First-principles data

1. amorphous InGaZnO4, reaction Ga-O + H2 → Ga-H + H-O of one molecule with one Ga-O bond, mean over 3 typical bonds: r²SCAN+rVV10 (remark: barely checked against measurements; a learned potential made the glass; probably about 0.2 eV too low, to judge by coupled cluster on molecules; the search is unsure in glasses with a metal; reducing the cations instead may be far more favourable; at some sites the attacked bond doesn't fully break) transition-state energy (relative to the free gas and the empty glass) 2.10 eV